Calculated properties

Crystal; Space group; Functional; Intrinsic spin Hall conductivity calculated with HSE06 [ħ/e S/cm]; SHC for spin along the spin-current direction (HSE06) [ħ/e S/cm]
IrCuB; Fdd2; HSE06, intrinsic part, bands filled at 300 K; 122; 134